Computed values

Calculations on CoPdSn2 in P-3m1 with HSE03+SOC yield an atomic volume of 18.2 Å³ per atom.
Calculations on InGa2BAsP3 in Cm with r²SCAN yield an atomic volume of 19.8 Å³ per atom.
With MACE-MPA-0 (machine-learned potential), we obtain for Mg2AuZn3 in R-3m an atomic volume of 17.1 Å³ per atom.
Calculations on CaAg2Sn2 in Fmmm with MACE-MPA-0 (machine-learned potential) yield an atomic volume of 25.1 Å³ per atom.
Calculations on CuAgBr2 in P-4m2 with HSE06 yield an atomic volume of 27.0 Å³ per atom.
Calculations on Ca4AuCu in I422 (+2% isotropic strain within the (001) plane) with PBEsol yield an atomic volume of 28.5 Å³ per atom.
Calculations on Ba4Pt2ZnCuSb4 in Imm2 (-2% uniaxial strain along [001]) with HSE06 yield an atomic volume of 29.8 Å³ per atom.
With r²SCAN, we obtain for MgInGaHfO6 in R3 an atomic volume of 11.3 Å³ per atom.